Calculations on the reaction O-TiBr3* + H2O → O-TiBr2(OH)* + HBr (co-reactant's ligand exchange; following O-H* + TiBr4 → O-TiBr3* + HBr; the grafted Ti is bonded to one O of the surface) on (101) face of α-cristobalite (SiO2) bearing 4.9 single silanols (≡Si–OH) per square nanometre (1.63 nm² supercell) with r2SCAN+rVV10 (remark: not checked against measurements) yield a reactant adsorption energy (negative if bound) of -1.07 eV, an E_rxn (non-interacting reactants to non-interacting products) of 0.02 eV, an energy change on going from infinitely separated reactants to surface-bound products, before any desorb of -0.39 eV and an energy change on desorption of the product molecule (adsorbed → gas) of 0.41 eV.
Calculations on the etch step H2O2(g) → H2O (near the surface, with no covalent bond to it) + O (on the site's neighbour Si and a further Si), with the surface's Si-Si and P-Si parted (the first reaction of H2O2 near the Si-Si back bond of (*Si)2(*SiH)SiH; doped with P; P in place of a subsurface Si, two bonds from the site) on Si(100)-(2×1):H with one H per dimer atom (1.18 nm² surface cell) with r2SCAN+rVV10 (remark: not checked against measurements; a state is metallic, and so sensitive to the k-mesh) yield a reactant adsorption energy (negative if bound) of -0.33 eV.